{"compound": "Si(100)-(2×1), with one Br on each dimer atom", "system": "one impact of a neutral 5 eV H atom, incident along the normal, aimed at a point 0.1 Å from the highest Si atom, on a line that passes 0.77 Å from Br 2.1 Å above the top and 0.10 Å from Si at the top, slab at 0 K", "method": "r2SCAN molecular dynamics", "remark": "the total energy wasn't well conserved; one trajectory, not a mean", "energy of the most energetic Si recoil in the target [eV]": 0.34, "energy of the most energetic Br recoil in the target [eV]": 0.17}
{"compound": "alpha-Al2O3", "space_group": "R-3c", "system": "N on O's site next to N on O's site, charge -1, spin 1/2, about C1 symmetry, nucleus: Al with 5 O at 1.86 to 2.01 Å and 1 N at 1.87 Å, 1.87 Å from the atom with the most spin", "method": "PBEsol on HSE06 geometries", "remark": "the isotropic part lacks core polarization", "²⁷Al isotropic hyperfine coupling constant [MHz]": -14.4, "b(²⁷Al) = (A_∥ − A_iso)/2 [MHz]": 1.11}
{"compound": "Al adatom on the Ca-terminated C15 Al₂Ca(100) surface", "system": "bulk-terminated, minimum-surface-energy termination", "method": "PBEsol", "remark": "not checked against measurements; this ideal face wouldn't be stable in equilibrium", "effective formation energy at 300 °C relative to the stoichiometric bulk crystal [eV]": 0.46}
{"compound": "amorphous In-Ga-Zn-O (In:Ga:Zn = 1:3:2)", "system": "Zn atom (bonded to 4 O at 1.91 to 2.11 Å), pristine, quenched model 5", "method": "LAK on r2SCAN geometries", "remark": "such values missed their lab check; a learned potential made the glass", "⁶⁷Zn quadrupolar coupling constant C_Q [MHz]": 23.7}
{"compound": "pristine W(110)", "system": "Cl atom (in Cl3MoO; bonded to Mo, and to 3 W of the surface) of the adsorbed product of the step MoOCl4 → MoOCl3* + Cl*, 0.88 nm⁻² coverage", "method": "PBEsol ΔSCF on r2SCAN+rVV10 geometries", "remark": "its lab check passed, but had no case like this; not fully relaxed in its magnetic state; the product may have lower forms", "Cl 2p3/2 XPS peak position on a Fermi-referenced binding-energy scale calibrated with one measured line [eV]": 199.69}
{"compound": "amorphous Ta₂O₅ with 4.7 OH/nm²", "system": "reaction [C2H3O2]* + MoO2Cl2 → Cl* + [C2H3O2]MoO2Cl* at a full inhibitor layer of acetic acid (bound by AcOH + OH* → C2H3O2* + H2O; 3.9 per nm²), surface cell area 1.27 nm²", "method": "HSE06-D3(BJ)//r2SCAN+rVV10", "remark": "not checked against measurements; a lower path may exist; one patch of a glass that a learned potential made; the reference layer relaxed to a lower form; the slab has a lower form; the top may be a constrained point on the way into the layer", "energy of the transition state with respect to the separated reactants [eV]": -0.73}
{"compound": "calcium- and titanium-codoped wurtzite AlN, with 16.7% and 16.7% of cation sites occupied, respectively", "system": "(0001) layer biaxially strained by 0%, one quasi-random Al₃₂Ca₈Ti₈N₄₈ structure, one polar domain", "method": "PBEsol", "remark": "the same calculation in r2SCAN+rVV10 missed its lab check", "d33,f (clamped film, out-of-plane) [pm/V]": 7.28}
{"compound": "cation–anion codoped Pca2₁ ZrO₂ (Sc on 12.5% of cation sites, F on 6.25% of anion sites)", "system": "0 GPa, Zr₂₈Sc₄O₆₀F₄ quasirandom supercell, single configuration", "method": "r2SCAN+rVV10", "cell volume divided by the number of cation sites [Å³]": 33.85, "mean anion polar displacement (fluorite reference) [Å]": 0.287}